First-principles data

## trigonal Mn2RhO6 in #162
r2SCAN results
Curie temperature: 77 K
magnetic transition temperature (MFA): 147 K
T_CW: -15 K
width of the magnon spectrum: 139 meV
spin-wave stiffness: 28 meV Å²
exchange constant A: 0.58 pJ/m

## MgZn2Cr3O8 in R-3m
r2SCAN results
Curie temperature: 114 K
magnetic transition temperature (MFA): 160 K
T_CW: 160 K
width of the magnon spectrum: 44 meV
spin-wave stiffness: 71 meV Å²
exchange constant A: 1.6 pJ/m

## RhPt3Cu2 in P4/mmm
r2SCAN results
Curie temperature: 299 K

## orthorhombic ScTi2In in #40
r2SCAN results
Curie temperature: 387 K
magnetic transition temperature (MFA): 619 K
T_CW: 471 K

## orthorhombic HfNi5 in #65
r2SCAN results
Curie temperature: 118 K
magnetic transition temperature (MFA): 152 K
T_CW: 148 K
spin-wave stiffness: 605 meV Å²
exchange constant A: 4.3 pJ/m

## trigonal Rb3AgZn2F9 in #164
r2SCAN results
Curie temperature: 108 K

## hexagonal Hf6FeTe2 in #189
r2SCAN results
Curie temperature: 132 K
width of the magnon spectrum: 292 meV
spin-wave stiffness: 775 meV Å²
exchange constant A: 1.1 pJ/m

## ScMnCuSi2 in I-4m2
r2SCAN results
Curie temperature: 368 K
magnetic transition temperature (MFA): 525 K
T_CW: 525 K